Simulation summary

When BrCaCl (space group No. 62) is calculated with HSE, the computed band gap is 5.6 eV.

When Ag5Ca3La2 (space group No. 166) is calculated with r²SCAN, the computed band gap is 0.0 eV.

We ran HSEsol on K3Se2Cl (space group P-62m) and found that its computed band gap is 1.7 eV.

When Ba2HgSe2 (space group No. 129) is calculated with HSEsol, the computed band gap is 0.5 eV.

When Ra2TiPoO6 (space group P4mm) is calculated with r²SCANh, the computed band gap is 3.0 eV.

We ran HSEsol on BaSe6Sn2Zn (space group No. 1) and found that its computed band gap is 2.1 eV.

We ran r²SCAN+rVV10 on AuCuIn2Te4 (space group No. 113) and found that its computed band gap is 0.8 eV.

We ran r²SCAN on FeLi2Si (space group No. 216) and found that its computed band gap is 0.0 eV.